Computed values

With rVV10, we obtain for As4O5 (P21/m) an average nearest-neighbor distance at the 2-coordinate O site of 1.857 angstrom.